Y2SSe2 [R-3m]
functional: DFT (LDA)
orientationally averaged effective hole mass (harmonic average): 0.843 m_e
Hill-averaged shear modulus GH: 18.97 GPa
VRH Young's modulus: 48.43 GPa
elastic stiffness constant C11: 100.6 GPa
elastic stiffness constant C12: 25.65 GPa

F6InNaSi [P312, trigonal]
functional: hybrid DFT (HSE06)
calculated energy gap: 5.3 eV

Ag3PO4 [R3c]
functional: RS-DDH
calculated smallest direct gap: 2.827 eV

Ga2Pd4ScZr [P-6m2, hexagonal]
functional: HSEsol
density of states within about 0.2 eV of the Fermi energy: 0.556 states/eV per atom